First-principles data

[DFT-r2SCAN] SrCaMg2Ag4 [Pmm2]: density of states N(E) averaged over approximately E_F ± 0.2 eV = 0.446 states/eV per atom
[DFT-PBEsol] orthorhombic Hf4Ru3Co [Pmmm], (001) biaxial strain, ε = +0.5%: density of states N(E) averaged over approximately E_F ± 0.2 eV = 0.537 states/eV per atom, DOS spin polarization near E_F = 23.59 %, largest on-site spin moment = 0.549 μB, energy difference ΔE with respect to the unstrained lattice = 0.770 meV atom⁻¹, average of the two in-plane principal stresses (tension taken as positive) = 1.614 GPa
[DFT (LDA)] hcp Mg (remark: doubtful): density of states N(E) averaged over approximately E_F ± 0.2 eV = 0.370 states/eV per atom
[DFT-r2SCAN] trigonal PdPt2NiGe2 [P3m1], uniaxial strain ε = +3% along [1-100]: density of states N(E) averaged over approximately E_F ± 0.2 eV = 0.377 states/eV per atom, energy difference ΔE with respect to the unstrained lattice = 5.129 meV atom⁻¹, uniaxial stress (tension positive) = 3.747 GPa